First-principles data

r2SCAN+rVV10 run on orthorhombic V3B4(001) on top of tetragonal ZnAl2Se4(100) (remark: this method failed a lab check: work of separation) finished: work of interfacial separation = 1.59 J/m^2